tetragonal Mo4Nb (101) (space group I4/m, #87), 8.6 Å thin film by r2SCAN meta-GGA => surface energy 3.2 J/m²